Crystal	Symmetry	Functional	Result
Pb3Cu3(PO4)4	C2/c, No. 15	r²SCAN+U	volume 13.6 A^3/atom
thallium aluminum titanium oxide TlAlTiO4	Imm2, No. 44	DFT (r2SCAN)	volume 17.0 A^3/atom
cesium bismuth selenide CsBiSe2	R3m, No. 160	r²SCAN+rVV10	volume 33.5 A^3/atom
Nb-V-Ga compound NbV2Ga2	P4/mbm, No. 127	DFT (r2SCAN)	mean imaginary dielectric constant ε₂ due to interband transitions at wavelengths of 800 to 2500 nm 36
C4H16CoN11O3	C2/c, No. 15	r²SCAN+rVV10	effective mass of electrons 21.00 m0
Y8Si3SeS4	R-3m, No. 166	DFT (r2SCAN)	average QTAIM atomic volume of Y 15.7 Å³; average QTAIM atomic volume of Si 33.0 Å³; average QTAIM atomic volume of Se 31.0 Å³; average QTAIM atomic volume of S 28.9 Å³
Mg-In-Ga compound MgInGa	Amm2, No. 38	DFT (r2SCAN)	ΔHf -0.05 eV atom⁻¹
BaPbBr4	P4/mmm	r²SCAN+rVV10	electron mass m* in the basal (ab) plane 0.30 m0; conduction-band effective mass along c 1.0 m0
HfTeS	C2/m	r²SCAN+rVV10	average QTAIM atomic volume of Hf 13.4 Å³; average QTAIM atomic volume of Te 40.2 Å³; average QTAIM atomic volume of S 29.8 Å³
Ba4GeSiS8	Pmc21	r²SCAN+rVV10	shear elastic modulus 16.8 GPa; E 44.2 GPa; Poisson ratio 0.32; mass density 4.08 g/cm³; bulk modulus (K) 38.9 GPa; universal anisotropy index (5G_V/GR + KV/KR − 6) 1.1
Ba4AsPO	Cmcm, No. 63	r²SCAN+rVV10	electric field gradient Vzz at As -6.82 ×10²¹ V/m²; (Vxx − Vyy)/Vzz at the As site 0.16; magnitude of e²qQ/h at the As site 51.3 MHz; As NQR frequency ν_NQR (highest line) 25.8 MHz; electric field gradient Vzz at P -3.00 ×10²¹ V/m²; (Vxx − Vyy)/Vzz at the P site 0.16
AgTeSe2	P4/mmm	r²SCAN+rVV10	imaginary part of the dielectric constant due to interband transitions at 0.5 eV 138; imaginary part of the dielectric constant due to interband transitions at 0.75 eV 81; imaginary part of the dielectric constant due to interband transitions at 1 eV 66; imaginary part of the dielectric constant due to interband transitions at 1.25 eV 29; imaginary part of the dielectric constant due to interband transitions at 1.5 eV 15; imaginary part of the dielectric constant due to interband transitions at 2 eV 6.4